Computed values

Calculations on the band of the Al-O stretch of OH bonded to two Al and Hf (mixed with the Al-O stretch of OH bonded to two Al; one mode per cell) at the reacting site after the step O-H* + O-Hf(OH)3* → (O)2Hf(OH)2* + H2O (earlier: HfCl4 binds at O-H and loses Cl as HCl, then H2O replaces the grafted group's Cl with OH, releasing HCl (three times)) on hydroxylated alpha-Al2O3 (0001) carrying 15.3 × 10¹⁴ bridging OH/cm² (1.4 nm² cell) with r²SCAN+rVV10 (remark: not checked against measurements; the product may have lower forms; less sure, as it couples to atoms that were held) yield a surface-normal component of the infrared intensity per cell of 0.8 km/mol.
With DFT-PBEsol, we obtain for the band of the bend of OH bonded to Ga (the lower in wavenumber of 2 such; one mode per cell) at the reacting site before the step O-H* + MoO2Cl2 → O-MoO2Cl* + HCl on amorphous InGaZnO4 with 6.9 OH/nm² (1.2 nm² cell) (remark: not checked against measurements; one small patch, and a learned potential made the glass) a surface-normal component of the infrared intensity per cell of 23 km/mol.
With DFT-PBEsol, we obtain for the band of the O-H stretch of hydrogen-bonded OH bonded to Si (the lower in wavenumber of 2 such; one mode per cell) at the reacting site after the step O-H* + SiMe3(NEt2) → O-SiMe2(NEt2)* + CH4 on α-cristobalite SiO2(101) with 4.9 single silanols per nm² (1.6 nm² cell) (remark: not checked against measurements; the product may have lower forms) a surface-normal component of the infrared intensity per cell of 1400 km/mol.
With r²SCAN+rVV10, we obtain for the band of the antisymmetric Ti-O stretch of O bonded to three Ti (16 modes per cell) on TiN(111), with a full layer of O in the places of the next N, and H on one O in three (0.9 nm² cell) (remark: not checked against measurements; an idealized termination) a surface-normal component of the infrared intensity per cell of 0.0 km/mol.
With r²SCAN+rVV10, we obtain for the band of the symmetric N-H stretch of hydrogen-bonded NH2 bonded to Si (one mode per cell) at the reacting site after the step N-H* + Si(nPr)(OMe)3 → N-Si(nPr)(OMe)2* + MeOH on β-Si3N4(0001) surface terminated with 6.0 NH2 and 6.0 NH per nm² (1.5 nm² cell) (remark: not checked against measurements; the product may have lower forms) a surface-normal component of the infrared intensity per cell of 16 km/mol.
Calculations on the band of the Ta-Cl stretch of Cl bonded to Hf and Ta (mixed with the Ta-Cl stretch of Cl bonded to Ta; one mode per cell) at the reacting site after the step O-H* + TaCl5 → O-TaCl4* + HCl on (-111) facet of monoclinic HfO2 hydroxylated to 2.3 terminal and 2.3 bridging OH sites per nm² (1.3 nm² cell) with rev-vdW-DF2 (remark: not checked against measurements; the product may have lower forms; less sure, as it couples to atoms that were held) yield a surface-normal component of the infrared intensity per cell of 4.1 km/mol.
Calculations on the band of the Si-H stretch of SiH bonded to three Si (2 modes per cell) beside the reacting site before the step PH3(g) → PH2* + H* (at two bonded surface atoms (bare Ge and bare Ge)) on Si(110) surface with all other sites capped by H (1.3 nm² cell) with DFT-PBEsol (remark: not checked against measurements) yield a surface-normal component of the infrared intensity per cell of 18 km/mol.
With DFT-PBEsol, we obtain for the band of the scissor of CH2 bonded to C and Zn (one mode per cell) at the reacting site before the step ZnEt* → Zn* + Et* (earlier: ZnEt2 dissociates at its bond to Et) on uncovered (0001) face of ruthenium (1.0 nm² cell) (remark: not checked against measurements) a surface-normal component of the infrared intensity per cell of 0.1 km/mol.